According to r2SCAN, Ru₈₀P₂₀ in the amorphous state (without spin, neighbours within 0.45 Å of the summed covalent radii) (remark: a learned potential made the glass) has a mean number of Ru neighbours of P of 8.18, a mean number of P neighbours of Ru of 2.05 and a mean number of Ru neighbours of Ru of 10.20.